Simulation summary

GGA-PBEsol gives O5 Ta2 (Pmmn, No. 59) (under uniaxial strain of +3% in the [001] direction) a longest center-to-vertex distance in the Ta coordination polyhedron of 2.181 Å and an average transverse strain of -0.568 %.